Task: estimate the HSE result for a neutral In monovacancy (site 1 of 4) in triclinic In4Ga3PAs6 (space group P1, triclinic) (supercell of 28 atoms) (remark: doubtful).
Answer: total spin magnetic moment of the cell 0.500 μ_B and maximum site-projected spin moment 0.299 μ_B

Task: estimate the r²SCAN result for a Mn dopant on a Si site in orthorhombic HfPtSi (space group Pnma, orthorhombic) (1 out of 8) (remark: doubtful: the moment doesn't fit the electron count, so bands are partly filled on this k-mesh).
Answer: total spin magnetic moment of the cell 3.152 μ_B and maximum site-projected spin moment 3.663 μ_B

Q: What does PBEsol+SOC give for a Co dopant on a Cd site in wurtzite CdTe (1 out of 18)?
A: The total spin magnetic moment of the cell is 2.969 μ_B, the maximum site-projected spin moment is 2.121 μ_B and the largest magnitude of the atomic orbital moment μL is 0.200 μ_B.

Q: What does r²SCAN+D3(BJ) give for a vanadium dopant on a Ti site in rhombohedral TiSe2O6 (space group R3, rhombohedral) (1 out of 4)?
A: The total spin magnetic moment of the cell is 1 μ_B and the maximum site-projected spin moment is 0.892 μ_B.

Q: What does r²SCAN give for a Ta dopant on a Zn site in cubic ZnS (1 out of 27) (remark: doubtful: the moment doesn't fit the electron count, so bands are partly filled on this k-mesh)?
A: The total spin magnetic moment of the cell is 2.75 μ_B and the maximum site-projected spin moment is 1.310 μ_B.

Task: estimate the r²SCAN result for a neutral Al monovacancy (site 2 of 7) in rhombohedral Al7P6As (space group R3m, rhombohedral) (supercell of 56 atoms) (remark: doubtful: the moment doesn't fit the electron count, so bands are partly filled on this k-mesh).
Answer: total spin magnetic moment of the cell 1.444 μ_B and maximum site-projected spin moment 0.239 μ_B

Task: estimate the DFT-LDA result for a C dopant on an O site in α-cristobalite SiO2 (space group P41212, tetragonal) (3.12% C doping).
Answer: total spin magnetic moment of the cell 2 μ_B and maximum site-projected spin moment 1.657 μ_B

Task: estimate the MS0 result for Bi substituting for Hf in CsRbAg2HfSe4 (space group P2) (1 in 4).
Answer: total spin magnetic moment of the cell 1.001 μ_B and maximum site-projected spin moment 0.143 μ_B

Q: What does HSE give for a Fe dopant on a Cu site (site 1 of 2) in famatinite Cu3SbS4 (1 out of 12)?
A: The total spin magnetic moment of the cell is 3.681 μ_B and the maximum site-projected spin moment is 3.442 μ_B.

Q: What does r²SCAN+rVV10 give for a Cl dopant on a F site (next to 1 Sc) in orthorhombic ScAg2CoF7 (space group Imma, orthorhombic) (1 out of 28) (remark: not the ground state)?
A: The total spin magnetic moment of the cell is 12 μ_B and the maximum site-projected spin moment is 2.693 μ_B.

Task: estimate the GGA-PBEsol result for In substituting for Ni in Na2NiFeF7 (space group Imma) (1 in 4) (remark: not the ground state).
Answer: total spin magnetic moment of the cell 25 μ_B and maximum site-projected spin moment 3.919 μ_B

Task: estimate the BEEF-vdW result for a neutral Mn monovacancy in orthorhombic HMnOCl (space group Cmc21, orthorhombic) (supercell of 32 atoms).
Answer: total spin magnetic moment of the cell 5.005 μ_B and maximum site-projected spin moment 4.498 μ_B

Q: What does r²SCAN give for an Ag dopant on a Pb site in a sheet of PbI2 (1 out of 12)?
A: The total spin magnetic moment of the cell is 1 μ_B and the maximum site-projected spin moment is 0.186 μ_B.

Q: What does PBEsol+D3(BJ) give for Br substituting for Se in BeAg2GeSe4 (space group I-4) (1 in 16)?
A: The total spin magnetic moment of the cell is 0.923 μ_B and the maximum site-projected spin moment is 0.125 μ_B.

Task: estimate the r²SCAN result for a S dopant on an O site (next to 2 Nb and 1 V) in monoclinic VNbO4 (space group P2/c, monoclinic) (1 out of 16).
Answer: total spin magnetic moment of the cell 8 μ_B and maximum site-projected spin moment 1.687 μ_B

Task: estimate the r²SCAN+rVV10 result for Cd substituting for Ga (site 4 of 4) in Ga4Al2BP7 (space group R3m) (1 in 16) (remark: doubtful: the moment doesn't fit the electron count, so bands are partly filled on this k-mesh).
Answer: total spin magnetic moment of the cell 0.556 μ_B and maximum site-projected spin moment 0.097 μ_B

Task: estimate the r²SCAN+D3(BJ) result for an O dopant on a F site (1-fold site) in monoclinic CsSbF4 (space group C2, monoclinic) (1 out of 16).
Answer: total spin magnetic moment of the cell 1 μ_B and maximum site-projected spin moment 0.185 μ_B

Task: estimate the r²SCAN+rVV10 result for a Lu dopant on a Zr site in monoclinic MgZrNb2O8 (space group P2, monoclinic) (1 out of 4).
Answer: total spin magnetic moment of the cell 1 μ_B and maximum site-projected spin moment 0.088 μ_B

Q: What does OFR2 give for an As dopant on a S site in tetragonal CoAl2S4 (space group I41/amd, tetragonal) (1 out of 16) (remark: not the ground state; doubtful: the moment doesn't fit the electron count, so bands are partly filled on this k-mesh)?
A: The total spin magnetic moment of the cell is 11.22 μ_B and the maximum site-projected spin moment is 2.340 μ_B.

Q: What does SCAN+rVV10 give for H substituting for O in LiNbO3-type MgTiO3 (space group R3c) (1 in 24)?
A: The total spin magnetic moment of the cell is 1 μ_B and the maximum site-projected spin moment is 0.763 μ_B.

Q: What does HSE give for Zn substituting for In in Cu2InAlO4 (space group Imm2) (1 in 4)?
A: The total spin magnetic moment of the cell is 1 μ_B.

Q: What does WC give for a neutral La vacancy (site 2 of 2) in cubic La2O3 (space group Ia-3) (40-atom cell)?
A: The total spin magnetic moment of the cell is 3 μ_B and the maximum site-projected spin moment is 0.185 μ_B.

Task: estimate the WC result for the neutral Bi self-interstitial in triclinic CuBiMo2O8 (space group P1, triclinic) (supercell of 36 atoms).
Answer: total spin magnetic moment of the cell 1 μ_B and maximum site-projected spin moment 0.615 μ_B

Q: What does GGA-PBEsol give for a neutral S monovacancy (site 1 of 4) in pseudo-hollandite TlCr5S8 (supercell of 28 atoms) (remark: not the ground state; doubtful: it relaxed to a cell whose proportions differ from the given one's by over 8%)?
A: The total spin magnetic moment of the cell is 30 μ_B and the maximum site-projected spin moment is 2.768 μ_B.

Q: What does r²SCAN give for a Cr dopant on a Cu site in cubic CuBC4N4 (space group P-43m, cubic) (1 out of 4)?
A: The total spin magnetic moment of the cell is 5 μ_B and the maximum site-projected spin moment is 3.356 μ_B.

Q: What does MS1 give for a Bi dopant on a Te site in monoclinic Cd3SSeTe (space group Cc, monoclinic) (1 out of 6) (remark: doubtful)?
A: The total spin magnetic moment of the cell is 0.291 μ_B and the maximum site-projected spin moment is 0.073 μ_B.

Q: What does r²SCAN give for a Sb dopant on a Pd site in orthorhombic K2PdS2 (space group Immm, orthorhombic) (1 out of 7)?
A: The total spin magnetic moment of the cell is 1 μ_B and the maximum site-projected spin moment is 0.236 μ_B.

Q: What does MS0 give for a neutral Cl interstitial in PbCl2 (space group Fm-3m) (24-atom cell)?
A: The total spin magnetic moment of the cell is 1 μ_B and the maximum site-projected spin moment is 0.370 μ_B.

Task: estimate the DFT-LDA result for a neutral P monovacancy (site 3 of 7) in monoclinic In7AlP7As (space group Pm, monoclinic) (supercell of 32 atoms) (remark: doubtful).
Answer: total spin magnetic moment of the cell 0.001 μ_B and maximum site-projected spin moment 0.000 μ_B

Task: estimate the r²SCAN result for Zr substituting for Nb in HfNbMn2 (space group P4/mmm) (1 in 8) (remark: doubtful).
Answer: total spin magnetic moment of the cell 5.066 μ_B

Task: estimate the DFT-LDA result for an In dopant on a Ti site in trigonal Ti2SnO6 (space group P-31m, trigonal) (1 out of 6) (remark: doubtful: the k-mesh, or the interpolation on it, may be too coarse).
Answer: total spin magnetic moment of the cell 0.926 μ_B and maximum site-projected spin moment 0.078 μ_B

Task: estimate the r²SCAN+rVV10 result for As substituting for Ni in Ni3In (space group P63/mmc) (1 in 18) (remark: doubtful).
Answer: total spin magnetic moment of the cell 0.000 μ_B